At the r2SCAN level, S substituting for Co at the Σ5 (310)[001] symmetric tilt grain boundary in fluorite CoSi2 (1.12 solutes per nm² of boundary) (remark: a lower structure may exist; a lower, rearranged form isn't counted) shows a nearest-neighbor S-Si distance (shortest) of 2.26 Å, a nearest-neighbor S-Co distance (shortest) of 2.28 Å, a Bader charge on the sulfur solute of -1.13 e and a segregation-induced normal expansion of the grain boundary, relative to the undecorated boundary of 0.02 Å.
At the r2SCAN ΔSCF on r2SCAN+rVV10 geometries level, a C atom (bonded to H, 2 C and W; one of 10 alike) of gaseous bis(cyclopentadienyl)dihydridotungsten (WCp2H2) (isolated-molecule calculation) (remark: its lab check passed, but lacked some of these elements) shows a C 1s ionization potential (IP, relative to vacuum, aligned to one experimental line) of 290.18 eV, a C 1s XPS peak shift in binding energy, referenced to C with 4 bonded H neighbours in CH$_{4}$ vapour of -0.66 eV, a C 1s CLS in the initial-state approximation, relative to C bonded to 4 H in an isolated CH$_{4}$ molecule of 1.01 eV and a core-hole screening part of the C 1s CLS relative to C coordinated to 4 H in an isolated CH$_{4}$ molecule of -1.67 eV.
According to PBE0-D3(BJ)/SMD//B3LYP-D4, the aqueous oxidation of the Si-As bond of Si(OH)3-AsH2 (a cluster model of arsenic-doped silicon) by H2O2 (3 additional explicit water molecules, 1 M etchant, stepwise oxidation) (remark: this method missed its lab check; in ωB97M-V/SMD it lies below a neighboring minimum, so is no barrier from that side) has a free energy of TS1 (Si–O formation with H transfer) relative to the isolated reactants at 25 °C of 66.7 kJ mol⁻¹ and a ΔG of TS2 vs. separated reactants (H transfer, 25 °C) of 62.7 kJ mol⁻¹.
According to r2SCAN+rVV10//rev-vdW-DF2, Cl–H bond scission in adsorbed HCl on Mo(110) with a Cl precoverage of 8.9 × 10^14 cm⁻² (simulation cell of 1.12 nm² in the surface plane) (remark: the same calculation in rev-vdW-DF2 missed its lab check on clean surfaces' barriers; the barrier may be too high, as the path starts above the reactants' lowest state; the layer rearranges into a higher form than its reference, and a lower one may exist) has an activation energy from the adsorbed reactant of 0.67 eV and a saddle-point energy with respect to the gaseous reactant of 0.45 eV.
According to HSE06 on r2SCAN geometries, an O atom (bonded to 3 In and 2 Zn; 3.85 Å from the defect) at interstitial H (charge +1; as a hydroxyl; nearest metals Zn at 2.3 Å, In at 2.6 Å, In at 2.7 Å, In at 2.8 Å and In at 2.8 Å) in amorphous In-Zn mixed oxide with a molar In-to-Zn ratio of 2:1 (remark: such values missed their lab check; a learned potential made the glass) has a ¹⁷O quadrupolar coupling constant C_Q of 2.25 MHz.
According to optB88-vdW//r2SCAN+rVV10, MoO2Cl2 adsorbed on a full inhibitor layer of aniline (bound by aniline → C6H6N* + H*; 1.4 per nm²), less one molecule per cell, on dried non-crystalline SiO$_{2}$ featuring exposed, strained Si sites and free OH groups at an areal density of 1.4 nm⁻² (lateral cell area: 1.45 nm²) (remark: not checked against measurements; one patch of a glass that a learned potential made; the slab has a lower form) has a molecular ΔE$_{ads}$ (negative for binding) of -0.91 eV.
According to HSE06 ΔSCF on r2SCAN+rVV10 geometries, an N atom (bonded to 2 C and Hf; one of 2 alike) of intact adsorbed Hf(NEtMe)4 on bare monoclinic HfO2(-111) (coverage 0.76 per nm²) (remark: its lab check passed, but had no case like this) has an E$_{B}$(N 1s) (adsorbate-free surface E$_{vac}$ = 0, calibrated to one experimental line) of 402.26 eV.
At the optB88-vdW//rev-vdW-DF2 level, the surface reaction CHCHCHC(CH)CHC_ads → CCHCHC(CH)CHC_ads + H_ads on single-crystal Ru(0001) (remark: the same calculation in rev-vdW-DF2 missed its lab check) shows an activation energy from the adsorbed reactant of 0.27 eV.
According to r2SCAN, an O atom (bonded to 3 In and 1 Zn; 2.52 Å from the defect) at interstitial H (charge -1; as a hydroxyl; nearest metals Ga at 2.4 Å, In at 2.6 Å, Zn at 2.7 Å, In at 2.7 Å and In at 2.9 Å) in amorphous InGaZnO_x (In/Ga/Zn molar ratio 3/1/2) (remark: not checked against measurements; a learned potential made the glass; metals trap two of the electrons, and in HSE06 such forms are almost never as stable as charge +1; includes a lasting rearrangement of the glass; without the cell's charged background, about 0.2 eV higher per unit of positive charge; with the core hole its sign may differ) has an initial-state O 1s core-level binding energy shift relative to the O average in the defect-free film of 0.43 eV and an initial-state chemical shift of the O 1s XPS binding energy from the same atom's defect-free value of -0.05 eV.
At the HSE06 level, the O–O complex ($\mathrm{O_{i}}$–$\mathrm{O_{C}}$) in 4H-SiC (space group P6$_{3}$mc) (4H polytype, charge +1, spin 1/2, on the hexagonal site of C, about Cs symmetry, nucleus: Si with 4 C at 1.88 to 1.90 Å, 3.05 Å from the atom with the most spin, mean of 2 alike) (remark: this charge is never the stable one) shows an atomic spin population (Voronoi partitioning) of 0.009 electrons, a PAW-sphere s spin population of the atom of 0.002 electrons and a p contribution to the site's PAW-sphere spin magnetisation of 0.002 electrons.
According to ωB97M-V//ωB97X-D3(BJ), the gas-phase dissociation GaMe2(nPr)⁻ → GaMe2 + nPr⁻ (remark: not checked against measurements; the ion is at best metastable) has a dissociation energy at 0 K of 2.98 eV.
At the ωB97M-V//ωB97X-D3(BJ) level, the gas-phase dissociative electron attachment e⁻ + BMe(OMe) → BMe + OCH3⁻ (remark: not checked against measurements) shows a thermochemical threshold at 0 K of 3.07 eV.